Computed values

Compound & Space group & System & Method & Result & experiment \\
\hline
double perovskite Ba2LuBiO6 & - & - & r²SCAN & formation enthalpy -2.7 eV per atom & - \\
monoclinic HfPtSSe3 & No. 6 & - & RS-DDH & calculated E_g^dir 1.064 eV & - \\
PuAs & Fm-3m & - & LDA & total magnetic moment per atom 2.5 μB per atom & saturation moment per atom = 0.175 μB \\
trigonal RbCrVCl6 & No. 163 & ε_biax = +1.5% in the (0001) plane & r2SCANh & calculated bandgap 1.6 eV & - \\